Within MACE-MPA-0 (machine-learned potential), Zn2Al7 in P-31m is found to have a bulk modulus B0 of 76 GPa.